Calculated properties

Cs2CdNiF6 (Fm-3m), aluminum dopant on a cadmium site (Al_Cd), 1 in 4 by PBEsol+DMFT (remark: not the ground state) → maximum long-time d-shell magnetic moment in the paramagnetic phase 1.949 Bohr magnetons, largest instantaneous d-shell magnetic moment 1.962 Bohr magnetons
AgCuAsO4 (I-4), neutral lithium at an interstitial site (Li_i), 28-atom cell by PBEsol+DMFT → maximum long-time d-shell magnetic moment in the paramagnetic phase 0.004 Bohr magnetons, largest instantaneous d-shell magnetic moment 0.220 Bohr magnetons
Ni3N (P6_322), (11-20)-oriented surface, 4.5 Å film by PBEsol+DMFT → maximum long-time d-shell magnetic moment in the paramagnetic phase 0.577 Bohr magnetons, largest instantaneous d-shell magnetic moment 1.095 Bohr magnetons, mass enhancement factor 2.613
LuCrO4 (I4_1/amd), (110)-oriented surface, 9.9 Å film by PBEsol+DMFT → maximum long-time d-shell magnetic moment in the paramagnetic phase 1.778 Bohr magnetons, largest instantaneous d-shell magnetic moment 2.215 Bohr magnetons
Cu6MnO8 (I4/mmm), aluminum dopant on a copper site (Al_Cu), 1 in 12 by PBEsol+DMFT → maximum long-time d-shell magnetic moment in the paramagnetic phase 3.963 Bohr magnetons, largest instantaneous d-shell magnetic moment 4.034 Bohr magnetons
CrPt5As (P4/mmm), neutral Cr vacancy, 28-atom cell by PBEsol+DMFT → maximum long-time d-shell magnetic moment in the paramagnetic phase 3.544 Bohr magnetons, largest instantaneous d-shell magnetic moment 3.777 Bohr magnetons
Rh2InP (Pmmn) by PBEsol+DMFT → maximum long-time d-shell magnetic moment in the paramagnetic phase 0.000 Bohr magnetons, largest instantaneous d-shell magnetic moment 1.178 Bohr magnetons, mass enhancement factor 1.060
Nb2RuCo3 (P6_3/mmc), (10-10)-oriented surface, 4.1 Å film by PBEsol+DMFT → maximum long-time d-shell magnetic moment in the paramagnetic phase 0.501 Bohr magnetons, largest instantaneous d-shell magnetic moment 1.773 Bohr magnetons, mass enhancement factor 1.524
LaPd2O4 (I4_1/a), neutral palladium vacancy (V_Pd), 28-atom cell by PBEsol+DMFT → maximum long-time d-shell magnetic moment in the paramagnetic phase 0.245 Bohr magnetons, largest instantaneous d-shell magnetic moment 1.190 Bohr magnetons
RhGa4 (P-42_1c), (001)-oriented surface, 13.0 Å film by PBEsol+DMFT → maximum long-time d-shell magnetic moment in the paramagnetic phase 0.039 Bohr magnetons, largest instantaneous d-shell magnetic moment 1.180 Bohr magnetons, mass enhancement factor 1.028
Sr2Cu3O5 (Cmmm) by PBEsol+DMFT → maximum long-time d-shell magnetic moment in the paramagnetic phase 0.342 Bohr magnetons, largest instantaneous d-shell magnetic moment 0.907 Bohr magnetons, mass enhancement factor 3.096
Co3Al2B2 (Cmmm), (100)-oriented surface, 4.4 Å film by PBEsol+DMFT → maximum long-time d-shell magnetic moment in the paramagnetic phase 1.005 Bohr magnetons, largest instantaneous d-shell magnetic moment 1.594 Bohr magnetons, mass enhancement factor 2.127
Ti3AlB4 (Pmmm) by PBEsol+DMFT → maximum long-time d-shell magnetic moment in the paramagnetic phase 0.112 Bohr magnetons, largest instantaneous d-shell magnetic moment 1.589 Bohr magnetons
Rb2MnSe2 (Ibam), Co substituting for Mn, 1 in 6 by PBEsol+DMFT (remark: not the ground state) → maximum long-time d-shell magnetic moment in the paramagnetic phase 4.784 Bohr magnetons, largest instantaneous d-shell magnetic moment 4.806 Bohr magnetons
CrMn2Co (P4/mmm), neutral chromium on the cobalt site (Cr_Co), 32-atom cell by PBEsol+DMFT → maximum long-time d-shell magnetic moment in the paramagnetic phase 2.912 Bohr magnetons, largest instantaneous d-shell magnetic moment 3.268 Bohr magnetons
Mg6TiO8 (Fm-3m), gallium dopant on a magnesium site (Ga_Mg), 16.7% Ga by PBEsol+DMFT → maximum long-time d-shell magnetic moment in the paramagnetic phase 0.937 Bohr magnetons, largest instantaneous d-shell magnetic moment 1.351 Bohr magnetons
FeCoGa (I4mm), (100) surface, 5.7 Å film by PBEsol+DMFT → maximum long-time d-shell magnetic moment in the paramagnetic phase 2.379 Bohr magnetons, largest instantaneous d-shell magnetic moment 2.624 Bohr magnetons
anti-ThCr2Si2-type La2BiO2, niobium dopant on a lanthanum site (Nb_La), 10% Nb by PBEsol+DMFT → maximum long-time d-shell magnetic moment in the paramagnetic phase 0.303 Bohr magnetons, largest instantaneous d-shell magnetic moment 1.494 Bohr magnetons
Ba3YNb2O9 (P-3m1) by PBEsol+DMFT → maximum long-time d-shell magnetic moment in the paramagnetic phase 0.216 Bohr magnetons, largest instantaneous d-shell magnetic moment 1.409 Bohr magnetons
La3Co3Bi (P63/m) by PBEsol+DMFT → maximum long-time d-shell magnetic moment in the paramagnetic phase 0.610 Bohr magnetons, largest instantaneous d-shell magnetic moment 1.549 Bohr magnetons, mass enhancement factor 1.847
GdFe2 (Fd-3m), aluminum dopant on an iron site (Al_Fe), 1 in 16 by PBEsol+DMFT → maximum long-time d-shell magnetic moment in the paramagnetic phase 1.253 Bohr magnetons, largest instantaneous d-shell magnetic moment 2.133 Bohr magnetons
thortveitite-type In2Ge2O7 (C2/m), niobium dopant on an indium site (Nb_In), 1 in 6 by PBEsol+DMFT → maximum long-time d-shell magnetic moment in the paramagnetic phase 0.933 Bohr magnetons, largest instantaneous d-shell magnetic moment 1.515 Bohr magnetons
MnFe6Ge6 (P6/mmm) by PBEsol+DMFT → maximum long-time d-shell magnetic moment in the paramagnetic phase 3.469 Bohr magnetons, largest instantaneous d-shell magnetic moment 3.626 Bohr magnetons
VCdI4 (C2/m), isolated sheet, 1 layer by PBEsol+DMFT → maximum long-time d-shell magnetic moment in the paramagnetic phase 3.029 Bohr magnetons, largest instantaneous d-shell magnetic moment 3.121 Bohr magnetons
FeCoPt (I4mm), (110)-oriented surface, 5.7 Å film by PBEsol+DMFT → maximum long-time d-shell magnetic moment in the paramagnetic phase 2.757 Bohr magnetons, largest instantaneous d-shell magnetic moment 2.924 Bohr magnetons
MnFe (P-6m2) by PBEsol+DMFT → maximum long-time d-shell magnetic moment in the paramagnetic phase 0.354 Bohr magnetons, largest instantaneous d-shell magnetic moment 2.054 Bohr magnetons, mass enhancement factor 1.485
VIr3 (Pm-3m) by PBEsol+DMFT → maximum long-time d-shell magnetic moment in the paramagnetic phase 0.141 Bohr magnetons, largest instantaneous d-shell magnetic moment 1.817 Bohr magnetons, mass enhancement factor 1.092
Ti3Si (Pm-3n) by PBEsol+DMFT → maximum long-time d-shell magnetic moment in the paramagnetic phase 0.256 Bohr magnetons, largest instantaneous d-shell magnetic moment 1.665 Bohr magnetons, mass enhancement factor 1.248
ZrTiSn2S8 (P2/m) by PBEsol+DMFT → maximum long-time d-shell magnetic moment in the paramagnetic phase 0.048 Bohr magnetons, largest instantaneous d-shell magnetic moment 1.401 Bohr magnetons
MAX-phase Nb2GaC, bromine dopant on a carbon site (Br_C), 1 in 8 by PBEsol+DMFT → maximum long-time d-shell magnetic moment in the paramagnetic phase 0.112 Bohr magnetons, largest instantaneous d-shell magnetic moment 1.714 Bohr magnetons
Ir5Rh2Co7 (P3m1), platinum dopant on a cobalt site (Pt_Co) (site 6 of 7), 14.3% Pt by PBEsol+DMFT → maximum long-time d-shell magnetic moment in the paramagnetic phase 1.302 Bohr magnetons, largest instantaneous d-shell magnetic moment 1.830 Bohr magnetons
H2Ti6O13 (C2/m), neutral oxygen vacancy (V_O) (site 4 of 7), 42-atom cell by PBEsol+DMFT (remark: doubtful: differences from other cells or methods may come from unequal k-meshes, smearings or other settings) → maximum long-time d-shell magnetic moment in the paramagnetic phase 0.836 Bohr magnetons, largest instantaneous d-shell magnetic moment 1.384 Bohr magnetons